DFT results

Compound & Space group & System & Theory & Result \\
\hline
orthorhombic SnGeO4 & Cmmm, #65 & +3% uniaxial strain along [001], other dimensions held & DFT (PBE) & nearest-neighbor distance averaged over all atoms 1.971 Å; minimum first-shell coordination distance d_min of Sn 2.083 Å; longest Sn bond length in the first coordination shell 2.107 Å \\
rhombohedral MoSiC2 & R3m, #160 & - & DFT (PBEsol) & volume 11.5 Å³ per atom \\